r²SCAN gives Ni_Co in rhombohedral intermetallic Co2Cu5Al (R-3m) (25% Ni doping) an electronic density of states near the Fermi level (within about 0.4 eV) of 0.486 states/eV per atom, a spin polarization near the Fermi level of -33.24 %, a total magnetic moment per cell of 5.811 μB and a max. atomic spin moment m_s of 1.971 μB.
MS-B86bl gives a neutral S vacancy (site 2 of 2) in Mn2CrGeS6 (R3) (30-atom cell) an electronic density of states near the Fermi level (within about 0.4 eV) of 0.451 states/eV per atom, a spin polarization near the Fermi level of -14.53 %, a total magnetic moment per cell of 28.68 μB and a max. atomic spin moment m_s of 3.785 μB.